r2SCAN+rVV10 run on MoVTiSe5 in P21/m finished: volume per atom = 20 Å³ per atom
r2SCAN+rVV10 run on Ag3ScSb2 in P4mm finished: volume per atom = 22 Å³ per atom
r2SCAN+rVV10 run on AuCAs in Cmcm finished: volume per atom = 16 Å³ per atom
r²SCAN run on CmCr2Si2C in P4/mmm finished: volume per atom = 14 Å³ per atom
r²SCAN run on GaCu3Mn6 in C2 finished: volume per atom = 14 Å³ per atom
r2SCAN+U run on ErMg2ScO5 in Pbam, no spin finished: volume per atom = 11 Å³ per atom
r²SCAN run on YSi2N3 in Cmcm finished: volume per atom = 12 Å³ per atom
r²SCAN run on Fe6H in P4/nmm finished: volume per atom = 10 Å³ per atom
r2SCAN+rVV10 run on Zn2SnSb2 in Cmcm finished: volume per atom = 28 Å³ per atom
r²SCAN run on Ba3Y2P4 in P21/m finished: volume per atom = 30 Å³ per atom
r²SCAN run on Ni2Pd4Cu3 in C2/m finished: volume per atom = 13 Å³ per atom
r2SCAN+rVV10 run on Bi2Se2S in Pnma finished: volume per atom = 28 Å³ per atom
r²SCAN run on Pd4Ni in P-3m1 finished: volume per atom = 14 Å³ per atom
r²SCAN run on Sn2InCo in P-3m1 finished: volume per atom = 21 Å³ per atom
r2SCAN+rVV10 run on SnNiY2Se6 in P21/c finished: volume per atom = 22 Å³ per atom
r²SCAN run on Al2GaLiAs2Se2 in P-4m2 finished: volume per atom = 23 Å³ per atom